YMnAl [Imma] was studied in the RPA on formation and cohesion (on r2SCAN's orbitals), where its cohesive energy by the RPA equals 3.69 eV per atom.